Simulation summary

| crystal | case | method | remark | result |
|---|---|---|---|---|
| anatase TiO2 with 1 Ga for Ti and 1 interstitial H in 16 formula units | lowest arrangement found, stress-free, space group P1 | PBEsol | not checked against measurements | lowest zone-center optical phonon (49-atom cell, no LO-TO splitting) 70 cm-1; highest zone-center optical phonon (49-atom cell, no LO-TO splitting) 3382 cm-1 |
| rutile TiO<sub>2</sub>/SnO<sub>2</sub> (001) superlattice | 2/2 cation-plane stacking, zero stress, P-421m symmetry | PBEsol | not checked against measurements | lowest zone-center optical phonon (24-atom cell, no LO-TO splitting) 44 cm-1; highest zone-center optical phonon (24-atom cell, no LO-TO splitting) 763 cm-1 |
| perovskite modification of BaTiO<sub>3</sub> | R3m structure at its equilibrium lattice parameters | PBEsol | not checked against measurements | lowest zone-center optical phonon (20-atom cell, no LO-TO splitting) 100 cm-1; highest zone-center optical phonon (20-atom cell, no LO-TO splitting) 768 cm-1 |
| B1 MgO with 2 substitutional Be on the Mg sublattice per 16-formula-unit supercell | one SQS realization, (001) film biaxially strained by +1%, symmetry P1 | PBEsol | not checked against measurements | lowest zone-center optical phonon (32-atom cell, no LO-TO splitting) 191 cm-1; highest zone-center optical phonon (32-atom cell, no LO-TO splitting) 852 cm-1 |
| rutile TiO2 | (101) film strained 50% of the way to the lattice of WO2, space group P1 | PBEsol | not checked against measurements | lowest zone-center optical phonon (24-atom cell, no LO-TO splitting) 24 cm-1; highest zone-center optical phonon (24-atom cell, no LO-TO splitting) 771 cm-1 |